[HSE06 on r2SCAN geometries] a-In–Ga–Zn–O with cation ratio In:Ga:Zn = 2:1:1, Ga atom (bonded to 4 O; 3.86 Å from the defect) at an O vacancy holding one H (charge -1; as H on metal; the missing O was bonded to 3 In and 1 Zn; nearest metals Zn at 1.9 Å, In at 2.2 Å, In at 2.2 Å, In at 2.8 Å and Zn at 3.5 Å) (remark: such values missed their lab check; a learned potential made the glass; it may ionize in a larger cell; metals trap two of the electrons, and in HSE06 such forms are almost never as stable as charge +1): ⁷¹Ga quadrupole coupling constant (C_Q) = 12.8 MHz
[r2SCAN meta-GGA] amorphous InGaZnO4 (cooled at 3 K/ps), Ga atom (bonded to 4 O; 2.99 Å from the defect) at an O vacancy holding two H (charge 0; as two H on metals; the missing O was bonded to 2 In and 1 Ga; nearest metals Ga at 1.9 Å, In at 2.0 Å, In at 2.5 Å, Zn at 3.1 Å and Ga at 3.4 Å) (remark: such values missed their lab check; a learned potential made the glass): ⁷¹Ga quadrupole coupling constant (C_Q) = 12.6 MHz, ηQ = 0.58